Simulation summary

formula  symmetry  functional  result
cubic Tl₂CuRhF₆  Fm3̄m, No. 225  HSE  computed direct band gap 1.74 eV; bandgap calculated with spin–orbit coupling (SOC) 1.42 eV; computed smallest direct gap including spin–orbit coupling (SOC) 1.70 eV
tetragonal Ni₂As  P4/nmm, No. 129  r²SCAN  orbital-resolved DOS at EF for Ni 3d (eV⁻¹ per Ni atom) 0.95; orbital-resolved DOS at EF for As 4s (eV⁻¹ per As atom) 0.078; orbital-resolved DOS at EF for As 4p (eV⁻¹ per As atom) 0.57
monoclinic Sc₂AlSi₂  C2/m, No. 12  r²SCAN  ε2 at 0.5 eV excluding the intraband (Drude) term 62; ε2 at 0.75 eV excluding the intraband (Drude) term 44; ε2 at 1 eV excluding the intraband (Drude) term 29; ε2 at 1.25 eV excluding the intraband (Drude) term 30; ε2 at 1.5 eV excluding the intraband (Drude) term 25; ε2 at 2 eV excluding the intraband (Drude) term 21
BaCdSn2F8  P2/m  r²SCAN+rVV10  5p-projected electron count per Sn site in the occupied bands 0.9; centroid of the occupied Sn 5p PDOS (E_VBM = 0) -3.96 eV; 2p-projected electron count per F site in the occupied bands 5.7; centroid of the occupied F 2p PDOS (E_VBM = 0) -4.12 eV